{"compound": "IrAg2BaF8", "space_group": "P2/m", "system": "+4.5% (100) biaxial strain", "method": "optB88-vdW", "electronic density of states near the Fermi level (within about 0.4 eV) [states/eV per atom]": 0.463, "electron spin polarization in an energy window around E_F [%]": -39.68, "maximum local spin moment [Bohr magnetons]": 0.608}
{"compound": "sodium aluminum hexafluoride (Na3AlF6)", "space_group": "I4/mmm", "method": "DFT-PBEsol", "remark": "doubtful", "directional harmonic mean hole mass ⟨1/m_h*⟩⁻¹ [m₀]": 5.436}